Formula & Space group & Method & Remark & Mixing energy relative to IrSbS and IrAsS in the P213 structure [meV/atom] \\
\hline
Ir$_2$SbAsS$_2$ & P2$_1$, No. 4 & PBE0 & doubtful: it includes the strain energy of another functional's geometry & 34.90 \\